DFT results

ScF₃(100) at its fivefold site, ligand transfer F* + HBr → Br* + HF, which hands Br to a top Sc atom (originally bonded to 5 F), simulation cell with a 1.62 nm² cross-section parallel to the surface; rev-vdW-DF2//r2SCAN+rVV10 (remark: r2SCAN+rVV10 missed its lab check on barriers; a higher saddle may lie on the way; a lower path may exist; the saddle covers only a later part of the step; the saddle may be that of another motion); barrier height measured from the initial state of the reaction path 0.71 eV; transition state energy with respect to the separated reactants -0.09 eV
β-Si₃N₄(0001) with respective NH₂ and NH surface densities of 6.0 and 6.0 nm⁻², reaction N-W(NtBu)2(NMe2)* + N2H4 → N-W(NtBu)2(NHNH2)* + HNMe2 (co-reactant's ligand exchange; following N-H* + W(NtBu)2(NMe2)2 → N-W(NtBu)2(NMe2)* + HNMe2; the grafted W is bonded to one NH of the surface), calculated in a cell of 1.50 square nanometers; RPBE//r2SCAN+rVV10 (remark: r2SCAN+rVV10 missed its lab check on barriers); E_a (from the adsorbed state) 1.55 eV; TS energy relative to isolated reactants 1.57 eV; backward activation energy from the adsorbed product complex 0.79 eV
α-cristobalite SiO2(101) with 4.9 single silanols per nm², reaction O-SiMe2Cl* + O3 → O-SiMeCl(OOOMe)* (oxidant's insertion; following O-H* + SiMe2Cl2 → O-SiMe2Cl* + HCl; the grafted Si is bonded to one O of the surface), 1.63 nm² cell; HSE06-D3(BJ)//r2SCAN+rVV10 (remark: not checked against measurements; one determinant describes ozone poorly); activation barrier from the adsorbed state 1.18 eV; E_TS relative to separated reactants 1.12 eV; reverse activation energy 3.86 eV; maximum uphill energy along the reaction pathway, from any state to any later one 1.18 eV
clean wurtzite ZnO(101̄0) surface, ligand transfer O* + POCl3 → O-POCl2* + Cl*, which hands Cl to a top Zn atom (originally bonded to 3 O), simulation cell with a 1.34 nm² cross-section parallel to the surface; HSE06-D3(BJ)//r2SCAN+rVV10 (remark: not checked against measurements); intrinsic activation energy (relative to the adsorbed reactant) 0.20 eV; transition state energy with respect to the separated reactants -0.94 eV; reverse activation energy 2.73 eV
otherwise clean GaAs(111)B-2×2, reaction C(CH3)3* → H* + CH2C(CH3)2(g) (β-hydride elimination; the group's β H atom goes to the As atom that bore the alkyl) at two atoms of one trimer (As-C(CH3)3 and bare As), cell cross-section 1.66 nm² parallel to the surface; HSE06-D3(BJ)//r2SCAN+rVV10 (remark: not checked against measurements; other bonds change too); forward barrier from the beginning of the reaction path 1.44 eV; backward barrier from the adsorbed products 0.59 eV
otherwise Cl-terminated Si(001)-(2×1), reaction Si3H8(g) → Si3H7* + H* (dissociative adsorption) at the two atoms of one dimer (bare Si and bare Si), calculated in a cell of 2.36 square nanometers; HSE06-D3(BJ)//r2SCAN+rVV10 with a ωB97M-V cluster correction (remark: r2SCAN+rVV10 missed its lab check on barriers); E_a (from the adsorbed state) 0.36 eV; TS energy relative to isolated reactants -0.47 eV; reverse activation energy 2.11 eV; maximum cumulative rise in energy from any state to a later one on the reaction profile, net of any dips 0.36 eV
bare α-Al2O3(0001), ligand transfer O* + COF2 → O-COF* + F*, which hands F to a top Al atom (originally bonded to 3 O), 1.37 nm² cell; rev-vdW-DF2//r2SCAN+rVV10 (remark: not checked against measurements; a barrierless path may exist; a higher saddle may lie on the way; the saddle covers only a later part of the step); intrinsic activation energy (relative to the adsorbed reactant) 0.20 eV; transition state energy with respect to the separated reactants -0.89 eV
unpassivated a-InGaZnO₄ surface, reaction WF6 → WF5* + F* (dissociative adsorption), calculated in a cell of 1.16 square nanometers; HSE06-D3(BJ)//r2SCAN+rVV10 (remark: r2SCAN+rVV10 missed its lab check on barriers; a lower path may exist; one patch of a glass that a learned potential made; other bonds change too); barrier height relative to the starting point of the path 0.14 eV; TS energy relative to isolated reactants -2.28 eV; reverse activation energy 0.35 eV
hydroxylated m-HfO₂(001) with 7.6 bridging OH groups per nm², reaction O-H* + MgCp2 → O-Mg(C5H5)* + CpH (first ligand exchange), cell cross-section 1.06 nm² parallel to the surface; ωB97M-V//r2SCAN+rVV10 (remark: r2SCAN+rVV10 missed its lab check on barriers; a higher saddle may lie on the way); activation barrier from the adsorbed state 0.51 eV; E_TS relative to separated reactants -0.74 eV; backward barrier from the adsorbed products 0.95 eV
(110)-oriented germanium in which every top surface atom carries one H atom, etch step (*Ge)(*GeH)2GeH + HBr(g) → (*GeH)2GeHBr + *GeH (HBr breaking the Ge-Ge back bond), computational cell spanning 1.36 nm² in the surface plane; r2SCAN+rVV10 (remark: this method missed its lab check on barriers); energy barrier from the adsorbed reactants to the transition state 1.93 eV; TS energy relative to isolated reactants 1.78 eV; reverse activation energy 1.99 eV; largest energy rise from any state to a later one on the reaction profile (overall barrier) 1.93 eV
ZrO₂(1̄11) (monoclinic, fluorinated surface, 18.0 F/nm²), ligand transfer F* + Zn(C2H5)2 → C2H5* + ZnF(C2H5), which hands C2H5 to a top Zr atom (originally bonded to 5 F and 3 O), simulation cell with a 1.33 nm² cross-section parallel to the surface; RPBE//r2SCAN+rVV10 (remark: r2SCAN+rVV10 missed its lab check on barriers; the starting site has a lower form; the surface is metastable, as it has a lower form); intrinsic activation energy (relative to the adsorbed reactant) 1.24 eV; transition state energy with respect to the separated reactants 1.77 eV; backward barrier from the adsorbed product state 0.22 eV; max_(i<j) (E_j − E_i) along the reaction path, including desorption 1.77 eV
β-ZrF₄(100) surface, ligand transfer F* + TiCl4 → Cl* + TiFCl3, which hands Cl to a top Zr atom (originally bonded to 6 F; already with 1 Cl in place of as many F), simulation cell with a 1.54 nm² cross-section parallel to the surface; ωB97M-V//r2SCAN+rVV10 (remark: r2SCAN+rVV10 missed its lab check on barriers; a higher saddle may lie on the way; a lower path may exist); intrinsic activation energy (relative to the adsorbed reactant) 0.89 eV; transition state energy with respect to the separated reactants 0.10 eV; backward barrier from the adsorbed product state 0.45 eV; max_(i<j) (E_j − E_i) along the reaction path, including desorption 1.06 eV
otherwise bare Ge(001)-(2×1), reaction Br* + H* → HBr(g) (recombinative desorption) at facing atoms of two dimer rows (Ge-Br and Sn-H), cell cross-section 2.56 nm² parallel to the surface; rev-vdW-DF2//r2SCAN+rVV10 (remark: r2SCAN+rVV10 missed its lab check on barriers); activation energy barrier (E_a) 0.76 eV; backward barrier from the adsorbed products 0.01 eV; ΔE‡_overall, largest rise from any state to a subsequent one, desorption step included 1.15 eV
GaN (0001) slab carrying 0.75 Cl per top Ga, ligand transfer Cl* + Al(CH3)3 → CH3* + AlCl(CH3)2, which hands CH3 to a top Ga atom (originally bonded to 3 N and 2 Cl), simulation cell with a 1.05 nm² cross-section parallel to the surface; RPBE//r2SCAN+rVV10 (remark: r2SCAN+rVV10 missed its lab check on barriers; the polar slab has an unscreened field; the saddle may be that of another motion); barrier height measured from the initial state of the reaction path 1.39 eV; transition state energy with respect to the separated reactants 1.62 eV; backward barrier from the adsorbed product state 1.13 eV; max_(i<j) (E_j − E_i) along the reaction path, including desorption 1.62 eV
a-SiOCN containing 11 at.% H (Si₄₀O₄₀N₁₈C₁₀H₁₄ cell), reaction Si-C + H2S → Si-SH + H-C of one molecule with one Si-C bond, at the bond giving the lowest saddle point located; r2SCAN+rVV10 (remark: barely checked against measurements; the glass is a bond-switching model; probably about 0.2 eV too low, to judge by coupled cluster on molecules); energy barrier relative to the most stable pre-reaction complex at the bond 1.04 eV
C(110):H diamond, reaction NH2(g) + H* → NH3(g) (abstraction by a radical) at a surface C atom, cell cross-section 1.07 nm² parallel to the surface; r2SCAN+rVV10 (remark: this method missed its lab check on barriers); activation barrier from the adsorbed state 0.10 eV; E_TS relative to separated reactants -0.10 eV; backward barrier from the adsorbed products 0.76 eV; ΔE‡_overall, largest rise from any state to a subsequent one, desorption step included 0.24 eV